First-principles data

When CuPd2In3 (space group P4/mmm) is calculated with r2SCAN+SOC, the energy of formation is -0.4 eV/atom.